ZnNi3O7 [R-3], at 600 K by r2SCAN+U => lattice thermal conductivity 13 W/m·K, phonon thermal conductivity of the isotopically pure crystal 14 W/m·K, κph with boundary scattering for 100 nm grains 8.2 W/m·K, lattice heat diffusivity 3.6 mm²/s, CV/V 3.71 MJ/(m³ K), heat-capacity-weighted anharmonic linewidth-to-frequency ratio in percent 1.2
MgZn2As2 [P-3m1], conduction-band electrons by r2SCAN+SOC (remark: The undoped crystal's own electrons and holes change the coefficient by 10 μV/K or more up to 10¹⁸ per cm³ at 600 K and up to 10¹⁹ at 900 K, and the second set's often at heavier doping and lower temperature too. Those values hang on the gap, and on giving electrons and holes the same relaxation time. r2SCAN usually makes a gap too narrow. HSE06 gives these bands a gap of 0.58 eV) => S at carrier concentration 1e+18 cm⁻³ and T = 600 K -390 uV/K, S at carrier concentration 1e+19 cm⁻³ and T = 600 K -338 uV/K, S at carrier concentration 1e+20 cm⁻³ and T = 600 K -160 uV/K, S at carrier concentration 1e+21 cm⁻³ and T = 600 K -58 uV/K
trigonal V6C5 by DFT-PBEsol => electron-phonon resistivity at 300 K 56 μΩ cm
BaAg2Hg2O4 [P4/nbm], hole transport by HSE06+SOC => S at carrier concentration 1e+18 cm⁻³ and T = 600 K 649 uV/K, S at carrier concentration 1e+19 cm⁻³ and T = 600 K 451 uV/K, S at carrier concentration 1e+20 cm⁻³ and T = 600 K 258 uV/K, S at carrier concentration 1e+21 cm⁻³ and T = 600 K 99 uV/K
Pb3(SeO3)2I2 [C2/c] by DFT (r2SCAN) => highest LO frequency of the IR-active modes 825 cm-1
Ag2HgGeSe2S2 [C2] by r2SCAN+rVV10 and r2SCAN => mean ε∞ 8.83
Ga-1212 Sr2EuCu2GaO7 by DFT (r2SCAN) => root mean square displacement (RMSD) of Cu along the crystallographic a axis at 298 K 0.092 Å, rms displacement u_rms of Cu along [010] at T = 298 K 0.059 Å, u_rms,∥c(Cu, 298 K) 0.059 Å, root mean square displacement (RMSD) of Ga along the crystallographic a axis at 298 K 0.066 Å, rms displacement u_rms of Ga along [010] at T = 298 K 0.080 Å, u_rms,∥c(Ga, 298 K) 0.077 Å
Mg2In2Te5 [P-3m1] by r2SCAN+rVV10 and r2SCAN => Frohlich constant for electrons 0.561, polaron binding energy for electrons 11 meV, e⁻ polaron eff. mass 0.13 m₀, hole Fröhlich coupling constant 1.78, E_bind of the hole polaron 34 meV, average LO phonon energy 19 meV